When decomposition of surface-bound Ru(cyclo-C(CHCH₃)CHCHCHCHCH) to adsorbed Ru and adsorbed cyclo-C(CHCH₃)CHCHCHCHCH on ruthenium (101̄1) is calculated with harmonic transition-state theory on optB88-vdW//rev-vdW-DF2 (remark: the same calculation in rev-vdW-DF2 missed its lab check on barriers; close to its periodic image, so may depend on the cell's size), the 200 °C forward rate constant, log10(k/s⁻¹) is 1.1, the 300 °C forward rate constant, log10(k/s⁻¹) is 3.1, the 400 °C forward rate constant, log10(k/s⁻¹) is 4.5 and the log₁₀(k_−1/s⁻¹), reverse step, per site with θ = 1 for each reacting adsorbate, T = 300 °C is 1.0. When SiFCH₃* dissociation to CH₃* + SiF* on Si-terminated WSi₂(112) (tetragonal phase) is calculated with harmonic transition-state theory on rev-vdW-DF2 (remark: this method missed its lab check on barriers), the 200 °C forward rate constant, log10(k/s⁻¹) is 0.0, the 300 °C forward rate constant, log10(k/s⁻¹) is 2.2 and the 400 °C forward rate constant, log10(k/s⁻¹) is 3.7. We ran harmonic transition-state theory on RPBE//rev-vdW-DF2 on the elementary step Ir(CH₂CHCH₂)₂(CH₂CCH₂)* + * → Ir(CH₂CHCH₂)₂* + CH₂CCH₂* on Ir(211) and found that its 200 °C forward rate constant, log10(k/s⁻¹) is 13.0, its 300 °C forward rate constant, log10(k/s⁻¹) is 13.1, its 400 °C forward rate constant, log10(k/s⁻¹) is 13.1 and its log₁₀(k_−1/s⁻¹), reverse step, per site with θ = 1 for each reacting adsorbate, T = 300 °C is 7.0. We ran harmonic transition-state theory on RPBE//rev-vdW-DF2 on Al–Cl bond cleavage (Al(Me-amd)Cl* → Al(Me-amd)* + Cl*) on the Al/Ni termination of NiAl(110) (Me-amd: N,N'-dimethylacetamidinate) and found that its 200 °C forward rate constant, log10(k/s⁻¹) is 11.2, its 300 °C forward rate constant, log10(k/s⁻¹) is 11.8, its 400 °C forward rate constant, log10(k/s⁻¹) is 12.3 and its log₁₀(k_−1/s⁻¹), reverse step, per site with θ = 1 for each reacting adsorbate, T = 300 °C is 13.1.